Computed values

- CoCrO₄ (Cmcm, No. 63): r2SCAN+U average cobalt spin moment with its induced spin polarisation included 3 μ_B